Simulation summary

Calculations on tetragonal AgCrZr2 in P4/mmm with PBEsol yield an elastic stiffness coefficient c13 of 107.8 GPa, an elastic stiffness coefficient c33 of 139.3 GPa, an elastic stiffness coefficient c44 of 22.93 GPa, a ν (Hill average) of 0.401, a longitudinal wave speed cL in a polycrystal of 4.489 km/s and a polycrystalline shear wave velocity of 1.822 km/s.
Calculations on monoclinic CLaO in C2/m with PBEsol yield a calculated smallest valence-to-conduction band gap at the same k-point of 2.888 eV.
Calculations on tetragonal Ge2NiZr in P4/nmm with MS-B86bl (remark: doubtful: it includes the strain energy of another functional's geometry) yield a formation enthalpy of -0.65 eV per atom.
With HSE06, we obtain for tetragonal Ag2Hf5Ta in P-4m2 (uniaxially strained by +2.4% along [001]) a density of states within about 0.2 eV of the Fermi energy of 0.670 states/eV per atom, a strain-induced change in total energy of 7.448 meV atom⁻¹ and a longitudinal stress in uniaxial tension (+) or compression (−) of 4.823 GPa.
With WC, we obtain for TaMn4Al3 in P4/mmm a density of states within about 0.2 eV of the Fermi energy of 0.908 states/eV per atom, a DOS spin polarization near EF of -65.88 % and a highest spin moment of any atom of 2.130 μ_B.
With PBEsol, we obtain for cubic FMg6NSi2 in Fm-3m (biaxially strained by -1.6% in the (111) plane) a strain-induced change in total energy of 3.867 meV atom⁻¹ and an average of the two in-plane principal stresses (tension taken as positive) of -2.557 GPa.
Calculations on orthorhombic Li2PtSr in Cmcm with r²SCAN yield a Debye temperature ΘD from the average sound velocity of 206.2 K.
With r²SCAN, we obtain for rhombohedral F6NiPt in R-3 a B0 of 50 GPa.